First-principles data

We ran scalar-relativistic PBE0 on an isolated system of one neutral cadmium atom and one neutral indium atom (lowest-lying state found, classical elastic scattering, repulsive part of the interaction, vs. relative kinetic energy) (remark: not checked against measurements) and found that its diffusion cross section at 100 eV is 5.44 Å², its diffusion cross section at 300 eV is 3.54 Å², its diffusion cross section at 1000 eV is 1.97 Å² and its diffusion cross section at 3000 eV is 1.08 Å².

We ran scalar-relativistic ωB97M-V on an isolated system of one neutral hydrogen atom and one neutral carbon atom (lowest-lying state found, classical elastic scattering, repulsive part of the interaction, vs. relative kinetic energy) (remark: not checked against measurements) and found that its diffusion cross section at 100 eV is 0.373 Å², its diffusion cross section at 300 eV is 0.128 Å² and its diffusion cross section at 1000 eV is 0.0279 Å².

When an isolated system of one neutral niobium atom and one neutral molybdenum atom (lowest-lying state found, classical elastic scattering, repulsive part of the interaction, vs. relative kinetic energy) is calculated with scalar-relativistic ωB97M-V (remark: not checked against measurements), the diffusion cross section at 100 eV is 4.36 Å², the diffusion cross section at 300 eV is 2.97 Å², the diffusion cross section at 1000 eV is 1.72 Å² and the diffusion cross section at 3000 eV is 0.904 Å².

When an isolated pair of neutral Ni and Ru atoms (lowest electronic state found, classical scattering by the repulsive part of the potential, by centre-of-mass energy) is calculated with scalar-relativistic CCSD(T) (remark: not checked against measurements; less sure, as one determinant describes the pair poorly), the diffusion cross section at 100 eV is 3.75 Å², the diffusion cross section at 300 eV is 2.41 Å², the diffusion cross section at 1000 eV is 1.38 Å² and the diffusion cross section at 3000 eV is 0.753 Å².

When an isolated system of one neutral niobium atom and one neutral barium atom (lowest-lying state found, classical elastic scattering, repulsive part of the interaction, vs. relative kinetic energy) is calculated with scalar-relativistic LDA (remark: not checked against measurements), the diffusion cross section at 100 eV is 5.54 Å², the diffusion cross section at 300 eV is 3.54 Å², the diffusion cross section at 1000 eV is 1.93 Å² and the diffusion cross section at 3000 eV is 1.04 Å².

We ran scalar-relativistic PBE0 on an isolated system of one neutral zirconium atom and one neutral lead atom (lowest-lying state found, classical elastic scattering, repulsive part of the interaction, vs. relative kinetic energy) (remark: not checked against measurements) and found that its diffusion cross section at 100 eV is 5.75 Å², its diffusion cross section at 300 eV is 3.64 Å², its diffusion cross section at 1000 eV is 2.07 Å² and its diffusion cross section at 3000 eV is 1.15 Å².

We ran scalar-relativistic MP2 on an isolated system of one neutral lithium atom and one neutral boron atom (lowest-lying state found, classical elastic scattering, repulsive part of the interaction, vs. relative kinetic energy) (remark: not checked against measurements) and found that its diffusion cross section at 100 eV is 0.729 Å², its diffusion cross section at 300 eV is 0.302 Å², its diffusion cross section at 1000 eV is 0.0867 Å² and its diffusion cross section at 3000 eV is 0.0209 Å².

When an isolated system of one neutral aluminum atom and one neutral germanium atom (lowest-lying state found, classical elastic scattering, repulsive part of the interaction, vs. relative kinetic energy) is calculated with scalar-relativistic r2SCAN (remark: not checked against measurements), the diffusion cross section at 100 eV is 3.09 Å², the diffusion cross section at 300 eV is 1.80 Å², the diffusion cross section at 1000 eV is 0.904 Å² and the diffusion cross section at 3000 eV is 0.416 Å².

When an isolated system of one neutral oxygen atom and one neutral bismuth atom (lowest-lying state found, classical elastic scattering, repulsive part of the interaction, vs. relative kinetic energy) is calculated with scalar-relativistic Hartree-Fock (remark: not checked against measurements), the diffusion cross section at 100 eV is 3.48 Å², the diffusion cross section at 300 eV is 2.08 Å², the diffusion cross section at 1000 eV is 1.05 Å² and the diffusion cross section at 3000 eV is 0.504 Å².

We ran scalar-relativistic MP2 on an isolated system of one neutral lithium atom and one neutral lutetium atom (lowest-lying state found, classical elastic scattering, repulsive part of the interaction, vs. relative kinetic energy) (remark: not checked against measurements) and found that its diffusion cross section at 100 eV is 2.11 Å², its diffusion cross section at 300 eV is 1.11 Å², its diffusion cross section at 1000 eV is 0.500 Å² and its diffusion cross section at 3000 eV is 0.213 Å².

When an isolated system of one neutral beryllium atom and one neutral neon atom (lowest-lying state found, classical elastic scattering, repulsive part of the interaction, vs. relative kinetic energy) is calculated with scalar-relativistic Hartree-Fock (remark: not checked against measurements), the diffusion cross section at 100 eV is 1.25 Å², the diffusion cross section at 300 eV is 0.611 Å², the diffusion cross section at 1000 eV is 0.199 Å² and the diffusion cross section at 3000 eV is 0.0628 Å².

When an isolated pair of neutral Si and Te atoms (lowest electronic state found, classical scattering by the repulsive part of the potential, by centre-of-mass energy) is calculated with scalar-relativistic ωB97M-V (remark: not checked against measurements), the diffusion cross section at 100 eV is 4.16 Å², the diffusion cross section at 300 eV is 2.45 Å², the diffusion cross section at 1000 eV is 1.26 Å² and the diffusion cross section at 3000 eV is 0.598 Å².

We ran scalar-relativistic r2SCAN on an isolated pair of neutral S and Tl atoms (lowest electronic state found, classical scattering by the repulsive part of the potential, by centre-of-mass energy) (remark: not checked against measurements) and found that its diffusion cross section at 100 eV is 4.34 Å², its diffusion cross section at 300 eV is 2.70 Å², its diffusion cross section at 1000 eV is 1.46 Å² and its diffusion cross section at 3000 eV is 0.743 Å².

When an isolated system of one neutral neon atom and one neutral magnesium atom (lowest-lying state found, classical elastic scattering, repulsive part of the interaction, vs. relative kinetic energy) is calculated with scalar-relativistic MP2 (remark: not checked against measurements), the diffusion cross section at 100 eV is 2.27 Å², the diffusion cross section at 300 eV is 1.16 Å², the diffusion cross section at 1000 eV is 0.465 Å² and the diffusion cross section at 3000 eV is 0.185 Å².

When an isolated system of one neutral cesium atom and one neutral lead atom (lowest-lying state found, classical elastic scattering, repulsive part of the interaction, vs. relative kinetic energy) is calculated with scalar-relativistic r2SCAN (remark: not checked against measurements), the diffusion cross section at 100 eV is 6.54 Å², the diffusion cross section at 300 eV is 4.15 Å², the diffusion cross section at 1000 eV is 2.39 Å² and the diffusion cross section at 3000 eV is 1.33 Å².

We ran scalar-relativistic r2SCAN on an isolated system of one neutral iron atom and one neutral copper atom (lowest-lying state found, classical elastic scattering, repulsive part of the interaction, vs. relative kinetic energy) (remark: not checked against measurements) and found that its diffusion cross section at 100 eV is 3.26 Å², its diffusion cross section at 300 eV is 2.01 Å², its diffusion cross section at 1000 eV is 1.07 Å² and its diffusion cross section at 3000 eV is 0.566 Å².

We ran scalar-relativistic LDA on an isolated system of one neutral fluorine atom and one neutral chlorine atom (lowest-lying state found, classical elastic scattering, repulsive part of the interaction, vs. relative kinetic energy) (remark: not checked against measurements) and found that its diffusion cross section at 100 eV is 2.04 Å², its diffusion cross section at 300 eV is 1.23 Å², its diffusion cross section at 1000 eV is 0.547 Å² and its diffusion cross section at 3000 eV is 0.218 Å².

We ran scalar-relativistic MP2 on an isolated system of one neutral neon atom and one neutral phosphorus atom (lowest-lying state found, classical elastic scattering, repulsive part of the interaction, vs. relative kinetic energy) (remark: not checked against measurements) and found that its diffusion cross section at 100 eV is 2.21 Å², its diffusion cross section at 300 eV is 1.29 Å², its diffusion cross section at 1000 eV is 0.547 Å² and its diffusion cross section at 3000 eV is 0.217 Å².

When an isolated system of one neutral yttrium atom and one neutral hafnium atom (lowest-lying state found, classical elastic scattering, repulsive part of the interaction, vs. relative kinetic energy) is calculated with scalar-relativistic ωB97M-V (remark: not checked against measurements), the diffusion cross section at 100 eV is 5.02 Å², the diffusion cross section at 300 eV is 3.23 Å², the diffusion cross section at 1000 eV is 1.83 Å² and the diffusion cross section at 3000 eV is 1.02 Å².

We ran scalar-relativistic PBE0 on an isolated pair of neutral O and Tl atoms (lowest electronic state found, classical scattering by the repulsive part of the potential, by centre-of-mass energy) (remark: not checked against measurements) and found that its diffusion cross section at 100 eV is 3.24 Å², its diffusion cross section at 300 eV is 1.97 Å², its diffusion cross section at 1000 eV is 1.01 Å² and its diffusion cross section at 3000 eV is 0.488 Å².

When an isolated pair of neutral In atoms (lowest electronic state found, classical scattering by the repulsive part of the potential, by centre-of-mass energy) is calculated with scalar-relativistic ωB97M-V (remark: not checked against measurements), the diffusion cross section at 100 eV is 5.46 Å², the diffusion cross section at 300 eV is 3.57 Å², the diffusion cross section at 1000 eV is 1.99 Å² and the diffusion cross section at 3000 eV is 1.09 Å².

We ran scalar-relativistic PBE0 on an isolated pair of neutral Be and O atoms (lowest electronic state found, classical scattering by the repulsive part of the potential, by centre-of-mass energy) (remark: not checked against measurements) and found that its diffusion cross section at 100 eV is 1.08 Å², its diffusion cross section at 300 eV is 0.459 Å², its diffusion cross section at 1000 eV is 0.159 Å² and its diffusion cross section at 3000 eV is 0.0494 Å².

When an isolated system of one neutral zinc atom and one neutral lead atom (lowest-lying state found, classical elastic scattering, repulsive part of the interaction, vs. relative kinetic energy) is calculated with scalar-relativistic ωB97M-V (remark: not checked against measurements), the diffusion cross section at 100 eV is 4.83 Å², the diffusion cross section at 300 eV is 3.13 Å², the diffusion cross section at 1000 eV is 1.76 Å² and the diffusion cross section at 3000 eV is 0.974 Å².

When an isolated system of one neutral helium atom and one neutral nickel atom (lowest-lying state found, classical elastic scattering, repulsive part of the interaction, vs. relative kinetic energy) is calculated with scalar-relativistic CCSD(T) (remark: not checked against measurements; less sure, as one determinant describes the pair poorly), the diffusion cross section at 100 eV is 1.11 Å², the diffusion cross section at 300 eV is 0.545 Å², the diffusion cross section at 1000 eV is 0.222 Å² and the diffusion cross section at 3000 eV is 0.0792 Å².

When an isolated pair of neutral O and Ar atoms (lowest electronic state found, classical scattering by the repulsive part of the potential, by centre-of-mass energy) is calculated with scalar-relativistic LDA (remark: not checked against measurements), the diffusion cross section at 100 eV is 2.03 Å², the diffusion cross section at 300 eV is 1.21 Å², the diffusion cross section at 1000 eV is 0.525 Å² and the diffusion cross section at 3000 eV is 0.208 Å².

We ran scalar-relativistic MP2 on an isolated system of one neutral sulfur atom and one neutral tungsten atom (lowest-lying state found, classical elastic scattering, repulsive part of the interaction, vs. relative kinetic energy) (remark: not checked against measurements; less sure, as one determinant describes the pair poorly) and found that its diffusion cross section at 100 eV is 4.00 Å², its diffusion cross section at 300 eV is 2.50 Å² and its diffusion cross section at 1000 eV is 1.33 Å².

When an isolated system of one neutral fluorine atom and one neutral copper atom (lowest-lying state found, classical elastic scattering, repulsive part of the interaction, vs. relative kinetic energy) is calculated with scalar-relativistic CCSD(T) (remark: not checked against measurements), the diffusion cross section at 100 eV is 2.30 Å², the diffusion cross section at 300 eV is 1.33 Å², the diffusion cross section at 1000 eV is 0.644 Å² and the diffusion cross section at 3000 eV is 0.298 Å².

We ran scalar-relativistic LDA on an isolated system of one neutral boron atom and one neutral nickel atom (lowest-lying state found, classical elastic scattering, repulsive part of the interaction, vs. relative kinetic energy) (remark: not checked against measurements) and found that its diffusion cross section at 100 eV is 1.69 Å², its diffusion cross section at 300 eV is 0.985 Å², its diffusion cross section at 1000 eV is 0.443 Å² and its diffusion cross section at 3000 eV is 0.180 Å².

We ran scalar-relativistic ωB97M-V on an isolated system of one neutral carbon atom and one neutral niobium atom (lowest-lying state found, classical elastic scattering, repulsive part of the interaction, vs. relative kinetic energy) (remark: not checked against measurements) and found that its diffusion cross section at 100 eV is 2.42 Å², its diffusion cross section at 300 eV is 1.44 Å², its diffusion cross section at 1000 eV is 0.673 Å² and its diffusion cross section at 3000 eV is 0.293 Å².

When an isolated system of one neutral nitrogen atom and one neutral arsenic atom (lowest-lying state found, classical elastic scattering, repulsive part of the interaction, vs. relative kinetic energy) is calculated with scalar-relativistic MP2 (remark: not checked against measurements; less sure, as one determinant describes the pair poorly), the diffusion cross section at 1000 eV is 0.629 Å² and the diffusion cross section at 3000 eV is 0.275 Å².

We ran scalar-relativistic LDA on an isolated system of one neutral lutetium atom and one neutral tungsten atom (lowest-lying state found, classical elastic scattering, repulsive part of the interaction, vs. relative kinetic energy) (remark: not checked against measurements) and found that its diffusion cross section at 100 eV is 4.92 Å², its diffusion cross section at 300 eV is 3.36 Å², its diffusion cross section at 1000 eV is 2.07 Å² and its diffusion cross section at 3000 eV is 1.24 Å².

When an isolated system of one neutral fluorine atom and one neutral gold atom (lowest-lying state found, classical elastic scattering, repulsive part of the interaction, vs. relative kinetic energy) is calculated with scalar-relativistic Hartree-Fock (remark: not checked against measurements), the diffusion cross section at 100 eV is 3.25 Å², the diffusion cross section at 300 eV is 1.99 Å², the diffusion cross section at 1000 eV is 1.04 Å² and the diffusion cross section at 3000 eV is 0.511 Å².